Calculated properties

* ordered Na0.5Li0.5ScF4 in P2/m, no. 10: DFT-PBE Na–neighbour distance averaged over the 8 closest atoms 2.454 Å, Li–neighbour distance averaged over the 8 closest atoms 2.378 Å